First-principles data

We ran GGA-PBE on the W₃Mo(010) surface in Immm (6.8 Å film) and found that its E_surf is 3.24 J m⁻².

We ran PET-MAD-S 1.6 (machine-learned potential) on the LaHg₂(11-20) surface in P6/mmm (5.0 Å film) and found that its E_surf is 0.73 J m⁻².

We ran WC on the AgAl₅(100) surface in C2/m (21.0 Å film) (remark: doubtful: it includes the strain energy of another functional's geometry) and found that its E_surf is 0.92 J m⁻².

When the Cr₃Fe₄(100) surface in C2/m (8.3 Å film) is calculated with GGA-PBEsol (remark: doubtful), the E_surf is 3.71 J m⁻².

We ran r²SCAN on the hcp Cu(0001) surface (12.6 Å film) (remark: doubtful: it includes the strain energy of another functional's geometry) and found that its E_surf is 1.52 J m⁻². Experiment gives Cu (Fm-3m) a mean surface energy of 1.73 J/m² (at high temperature, in vacuum or inert gas, zero creep).

When the dhcp Al(0001) surface (7.1 Å film) is calculated with EAM (force field), the E_surf is 0.86 J m⁻². As measured, Al (Fm-3m) has a mean surface energy of 0.98 J/m².

When the Li₂AgBr₃(010) surface in C2/m (18.0 Å film) is calculated with GGA-PBE, the E_surf is 0.20 J m⁻².

We ran GGA-PBE on the La₄N₂S₃(100) surface in Pnnm (6.8 Å film) (remark: doubtful: the cells may differ in a second way, such as a distortion that only some of them made, so their differences needn't come from the stated change) and found that its E_surf is 0.66 J m⁻².

We ran MACE-MPA-0 (machine-learned potential) on the HfMoC(11-20) surface in P3m1 (6.3 Å film) and found that its E_surf is 2.48 J m⁻².

We ran MACE-MPA-0 (machine-learned potential) on the Hg₂STe(11-20) surface in R3m (8.8 Å film) and found that its E_surf is 0.06 J m⁻².

When the fluorite-type BaCl₂(111) surface (17.1 Å film) is calculated with GGA-PBEsol, the E_surf is 0.20 J m⁻².

We ran GGA-PBEsol on the Pt₂NiCuAl₅(11-20) surface in P3m1 (4.0 Å film) and found that its E_surf is 1.45 J m⁻².

We ran MACE-MPA-0 (machine-learned potential) on the TiMo₃N₂(010) surface in Imm2 (8.4 Å film) and found that its E_surf is 2.00 J m⁻².

We ran SevenNet-0 (machine-learned potential) on the (10-10) surface of BaMg2 in P63/mmc (17.0 Å film) and found that its E_surf is 0.22 J m⁻².

When the LiCoO₂(11-20) surface in P6₃mc (5.7 Å film) is calculated with revTPSS (remark: doubtful: it includes the strain energy of another functional's geometry), the E_surf is 2.18 J m⁻².

When the HfTiSi₂(100) surface in Pmn2₁ (7.4 Å film) is calculated with r²SCAN (remark: doubtful: it includes the strain energy of another functional's geometry), the E_surf is 1.99 J m⁻².

We ran GGA-PBE on the rutile WO₂(100) surface (12.3 Å film) (remark: doubtful: it includes the strain energy of another functional's geometry) and found that its E_surf is 1.64 J m⁻².

We ran GGA-PBEsol on the (100) surface of GaB2N3 in Imm2 (5.4 Å film) and found that its E_surf is 1.79 J m⁻².

We ran GGA-PBE on the W(110) surface in Im-3m (4.5 Å film) (remark: doubtful: it includes the strain energy of another functional's geometry) and found that its E_surf is 3.18 J m⁻². Experimentally, W (Im-3m) has a mean surface energy of 2.9 J/m² (crystal-vapor).

We ran PET-OMAD-S+D3(BJ) (machine-learned potential) on the InGaAlAs₃(010) surface in Imm2 (8.2 Å film) and found that its E_surf is 0.89 J m⁻².

We ran PET-OMat-S (machine-learned potential) on the (010) surface of marcasite FeTe2 in Pnnm (6.2 Å film) and found that its E_surf is 0.63 J m⁻².

When the TiAg₃(111) surface in Pm-3m (9.4 Å film) is calculated with LDA (VWN) (remark: doubtful: it includes the strain energy of another functional's geometry), the E_surf is 1.21 J m⁻².

We ran GGA-PBEsol on the Hf₄PtCd(100) surface in C2/m (5.8 Å film) (remark: doubtful: it includes the strain energy of another functional's geometry) and found that its E_surf is 2.74 J m⁻².

We ran PET-OMat-S (machine-learned potential) on the rock-salt LuBi(001) surface in Fm-3m (12.3 Å film) and found that its E_surf is 0.44 J m⁻².